Simulation summary

When the gadolinium copper oxide Gd3CuO6 (P-1, #2) (temperature: 300) is calculated with r²SCAN+U, the share of the heat-carrying phonons' scattering that is by four-phonon collisions at 300 K by the Boltzmann equation in r2SCAN+U is 15.3 % and the free path beyond which half of the heat is carried at 300 K by the Boltzmann equation in r2SCAN+U is 17.9 nm. We ran HSE on the strontium aluminum arsenide Sr3Al2As4 (C2/c, #15) and found that its calculated least direct gap is 1.78 eV. When intermetallic ZrAuIn (F-43m, #216) is calculated with HSE, the lattice thermal conductivity in its best direction at 300 K by the Boltzmann equation in HSE06 is 13.61 W/(m K). We ran Meep, on r²SCAN with the gap of HSE06 on the calcium tin arsenide Ca5Sn2As6 (Pbam, #55) and found that its wire-grid extinction ratio at 248 nm is 33.5 dB and its wire-grid transmittance at 248 nm is 45 %.